compound	symmetry	system	functional	remark	formation energy [eV]
GaIn3N2As2	Cm, monoclinic	neutral interstitial hydrogen atom, 48-atom simulation cell, with respect to the elemental phases	optB88-vdW	doubtful: it includes the strain energy of another functional's geometry	0.37
Zn2HgCdTe4	Amm2, orthorhombic	neutral vacancy on the tellurium sublattice (next to 1 Cd, 1 Hg and 2 Zn), 32-atom simulation cell, with respect to the elemental phases	r2SCAN+rVV10	-	2.00
AlMn3Sc2	R-3m, rhombohedral	neutral manganese on the aluminum site, 24-atom simulation cell, with respect to the elemental phases	PBEsol	-	0.33
SnGeBi2Te5	R3m	neutral Bi vacancy (site 2 of 2), 36-atom cell, from the pure elements	r2SCAN+rVV10	-	1.63
Sc3RhPd2Ga3	P-62m	neutral Pd vacancy, 27-atom cell, from the pure elements	SG4	doubtful: it includes the strain energy of another functional's geometry	2.21
Ca2Pt3PdAl4	P-4m2	neutral Pd vacancy, 40-atom cell, from the pure elements	r2SCAN	-	1.18
Al5InP4As2	Pm, monoclinic	neutral vacancy on the phosphorus sublattice (site 3 of 4), 24-atom simulation cell, with respect to the elemental phases	mBEEF	doubtful: it includes the strain energy of another functional's geometry	3.27
GaCoRuZr	F-43m, cubic	neutral zirconium on the gallium site, 32-atom simulation cell, with respect to the elemental phases	PBEsol	-	0.75